With r2SCAN+rVV10, we obtain for Bi6RhThO32N8(11-2) surface (Cm, No. 8) (remark: perhaps lowered by a distortion) a γ_surf of 0.36 J/m^2. As measured, SiO2 (amorphous) has a mean surface energy of 0.26 J/m² (siloxane (Si-O-Si) surface). Calculations on CHA-type SiO2(0001) surface (alternative slab cut) with r2SCAN+rVV10 (remark: may be polar) yield a γ_surf of 1.96 J/m^2. Calculations on the (110) surface of Ag2CdSiO4 (Pc) with r2SCAN+rVV10 (remark: may be polar) yield a γ_surf of 0.84 J/m^2. With r²SCAN, we obtain for Al4Na3KTe6(10-1) surface (C2/m, No. 12) a γ_surf of 0.31 J/m^2. Calculations on NiAs-type BiPt(11-20) surface (P63/mmc, No. 194) with r²SCAN yield a γ_surf of 0.68 J/m^2. With r²SCAN, we obtain for Lu7TlGe4O20(11-1) surface (Pc, No. 7) a γ_surf of 1.15 J/m^2. Calculations on WHf15O32(1-10) surface (P1, No. 1) with r²SCAN yield a γ_surf of 1.61 J/m^2. Calculations on Al2InScO6(01-12) surface (R3, No. 146) with r²SCAN (remark: may be polar) yield a γ_surf of 1.66 J/m^2. Calculations on the (0001) surface of Ti3Cd2B4 (P-3m1) with r²SCAN yield a γ_surf of 0.92 J/m^2. Calculations on Cu2LiCsSi4O12(001) surface (C2/m, No. 12) with r2SCAN+U yield a γ_surf of 0.28 J/m^2. Calculations on the (310) surface of Ti4WC5 (I4/m) with r²SCAN yield a γ_surf of 1.60 J/m^2. With r²SCAN, we obtain for Pt5Mg3Ge(001) surface (P4/nmm, No. 129) a γ_surf of 1.19 J/m^2.